DFT results

- C4H12Ag2N4O8Pt (P21/c), at 2 GPa: r2SCAN+D3(BJ) (remark: doubtful) harmonic mean of the directional hole effective masses 0.890 m_0
- Ni2Se (Cmcm), +2% uniaxial strain along [001]: r2SCAN+rVV10 N(E) within ~0.2 eV of EF 1.041 states/eV per atom, strain energy per atom 1.775 meV per atom, uniaxial stress (+ tensile, − compressive) 1.924 GPa
- SmAlH6 (R-3m): PBEsol magnetic moment 0.62 μB per atom
- TaAgCu (P4/nmm): revTPSS N(E) within ~0.2 eV of EF 0.428 states/eV per atom